Within r2SCAN, ScRuRhIn in Pmmm is found to have a dNN(Rh–In) of 2.76 Å and a dNN(Sc–Ru) of 2.76 Å.